{"compound": "Cd2Sn2SbP3", "space_group": "C2, monoclinic", "system": "mobile electrons", "method": "HSE06 + SOC", "Seebeck coefficient at 900 K and a carrier concentration of 1e+18 cm⁻³ [μV/K]": -321, "Seebeck coefficient at 900 K and a carrier concentration of 1e+19 cm⁻³ [μV/K]": -157, "Seebeck coefficient at 900 K and a carrier concentration of 1e+20 cm⁻³ [μV/K]": -98}
{"compound": "Rb2Si2O5", "space_group": "C2/c, monoclinic", "system": "mobile electrons", "method": "HSE06 + SOC", "Seebeck coefficient at 900 K and a carrier concentration of 1e+18 cm⁻³ [μV/K]": -545, "Seebeck coefficient at 900 K and a carrier concentration of 1e+19 cm⁻³ [μV/K]": -348, "Seebeck coefficient at 900 K and a carrier concentration of 1e+20 cm⁻³ [μV/K]": -162}
{"compound": "cubic ZrOS", "system": "mobile electrons", "method": "HSE06 + SOC", "Seebeck coefficient at 900 K and a carrier concentration of 1e+18 cm⁻³ [μV/K]": -774, "Seebeck coefficient at 900 K and a carrier concentration of 1e+19 cm⁻³ [μV/K]": -575, "Seebeck coefficient at 900 K and a carrier concentration of 1e+20 cm⁻³ [μV/K]": -377, "Seebeck coefficient at 900 K and a carrier concentration of 1e+21 cm⁻³ [μV/K]": -182}
{"compound": "Hf3Ni4Sb4", "space_group": "I-42m, tetragonal", "system": "mobile electrons", "method": "r2SCAN + SOC", "remark": "The undoped crystal's own electrons and holes change the coefficient by 10 μV/K or more up to 10¹⁸ per cm³ at 600 K and up to 10¹⁹ at 900 K, and the second set's often at heavier doping and lower temperature too. Those values hang on the gap, and on giving electrons and holes the same relaxation time. HSE06 gives these bands a gap of 0.84 eV", "Seebeck coefficient at 900 K and a carrier concentration of 1e+18 cm⁻³ [μV/K]": -179, "Seebeck coefficient at 900 K and a carrier concentration of 1e+19 cm⁻³ [μV/K]": -429, "Seebeck coefficient at 900 K and a carrier concentration of 1e+20 cm⁻³ [μV/K]": -323, "Seebeck coefficient at 900 K and a carrier concentration of 1e+21 cm⁻³ [μV/K]": -146}
{"compound": "Ba3Al2S6", "space_group": "C2/c, monoclinic", "system": "mobile holes (h⁺)", "method": "HSE06 + SOC", "Seebeck coefficient at 900 K and a carrier concentration of 1e+18 cm⁻³ [μV/K]": 718, "Seebeck coefficient at 900 K and a carrier concentration of 1e+19 cm⁻³ [μV/K]": 519, "Seebeck coefficient at 900 K and a carrier concentration of 1e+20 cm⁻³ [μV/K]": 323, "Seebeck coefficient at 900 K and a carrier concentration of 1e+21 cm⁻³ [μV/K]": 141}
{"compound": "chalcopyrite-type NaPN2", "system": "mobile holes (h⁺)", "method": "r2SCAN + SOC", "Seebeck coefficient at 900 K and a carrier concentration of 1e+18 cm⁻³ [μV/K]": 884, "Seebeck coefficient at 900 K and a carrier concentration of 1e+19 cm⁻³ [μV/K]": 686, "Seebeck coefficient at 900 K and a carrier concentration of 1e+20 cm⁻³ [μV/K]": 488, "Seebeck coefficient at 900 K and a carrier concentration of 1e+21 cm⁻³ [μV/K]": 289}
{"compound": "Pb2ZrTiO6", "space_group": "Cm, monoclinic", "system": "mobile holes (h⁺)", "method": "HSE06 + SOC", "Seebeck coefficient at 900 K and a carrier concentration of 1e+18 cm⁻³ [μV/K]": 631, "Seebeck coefficient at 900 K and a carrier concentration of 1e+19 cm⁻³ [μV/K]": 435, "Seebeck coefficient at 900 K and a carrier concentration of 1e+20 cm⁻³ [μV/K]": 254, "Seebeck coefficient at 900 K and a carrier concentration of 1e+21 cm⁻³ [μV/K]": 130}
{"compound": "BaAuScSe3", "space_group": "P21/m, monoclinic", "system": "mobile electrons", "method": "HSE06 + SOC", "Seebeck coefficient at 900 K and a carrier concentration of 1e+18 cm⁻³ [μV/K]": -466, "Seebeck coefficient at 900 K and a carrier concentration of 1e+19 cm⁻³ [μV/K]": -384, "Seebeck coefficient at 900 K and a carrier concentration of 1e+20 cm⁻³ [μV/K]": -190, "Seebeck coefficient at 900 K and a carrier concentration of 1e+21 cm⁻³ [μV/K]": -52}
{"compound": "half-Heusler TiNiSn", "space_group": "F-43m, cubic", "system": "mobile electrons", "method": "r2SCAN + SOC", "remark": "The undoped crystal's own electrons and holes change the coefficient by 10 μV/K or more up to 10¹⁹ per cm³ at 600 K and up to 10²⁰ at 900 K, and the second set's often at heavier doping and lower temperature too. Those values hang on the gap, and on giving electrons and holes the same relaxation time. HSE06 gives these bands a gap of 0.60 eV", "Seebeck coefficient at 900 K and a carrier concentration of 1e+18 cm⁻³ [μV/K]": -67, "Seebeck coefficient at 900 K and a carrier concentration of 1e+19 cm⁻³ [μV/K]": -146, "Seebeck coefficient at 900 K and a carrier concentration of 1e+20 cm⁻³ [μV/K]": -311, "Seebeck coefficient at 900 K and a carrier concentration of 1e+21 cm⁻³ [μV/K]": -159}
{"compound": "SmTaO4", "space_group": "P2/c, monoclinic", "system": "mobile holes (h⁺)", "method": "HSE06", "Seebeck coefficient at 900 K and a carrier concentration of 1e+18 cm⁻³ [μV/K]": 800, "Seebeck coefficient at 900 K and a carrier concentration of 1e+19 cm⁻³ [μV/K]": 601, "Seebeck coefficient at 900 K and a carrier concentration of 1e+20 cm⁻³ [μV/K]": 405, "Seebeck coefficient at 900 K and a carrier concentration of 1e+21 cm⁻³ [μV/K]": 226}
{"compound": "Ba2InGaO5", "space_group": "Imma", "system": "holes", "method": "HSE06 + SOC", "Seebeck coefficient at 900 K and a carrier concentration of 1e+18 cm⁻³ [μV/K]": 621, "Seebeck coefficient at 900 K and a carrier concentration of 1e+19 cm⁻³ [μV/K]": 423, "Seebeck coefficient at 900 K and a carrier concentration of 1e+20 cm⁻³ [μV/K]": 225, "Seebeck coefficient at 900 K and a carrier concentration of 1e+21 cm⁻³ [μV/K]": 49}
{"compound": "YGaF6", "space_group": "Fm-3m", "system": "holes", "method": "r2SCAN + SOC", "Seebeck coefficient at 900 K and a carrier concentration of 1e+18 cm⁻³ [μV/K]": 908, "Seebeck coefficient at 900 K and a carrier concentration of 1e+19 cm⁻³ [μV/K]": 710, "Seebeck coefficient at 900 K and a carrier concentration of 1e+20 cm⁻³ [μV/K]": 512, "Seebeck coefficient at 900 K and a carrier concentration of 1e+21 cm⁻³ [μV/K]": 313}